## Ni1 Si4 Ti1 [F222], at p = 10 GPa
PBEsol results
lattice constant a: 4.539 Å
lattice constant b: 7.700 Å
lattice constant c: 8.412 Å
density: 4.945 g/cm³
mean distance to the nearest neighbour: 2.472 Å
shortest distance from Si to its first shell of neighbours: 2.468 Å

## Ga2PF [R3m]
rSCAN results
remark: doubtful: it includes the strain energy of another functional's geometry
formation energy: -1.08 eV/atom

## ordered In1.25Ga0.75O3 [P1], (001) plane strained biaxially by +2%
PBE results
lattice constant a: 5.480 Å
lattice constant b: 5.596 Å
lattice constant c: 7.702 Å
density: 6.858 g/cm³
mean distance to the nearest neighbour: 2.054 Å
shortest distance from In to its first shell of neighbours: 2.149 Å

## Fe1 Mn1 Ni1 O4 [Imma]
r2SCAN results
density of states within about 0.4 eV of the Fermi level: 0.256 states/eV per atom
spin polarisation near the Fermi level: 99.99 %
largest spin moment on one atom: 3.788 μB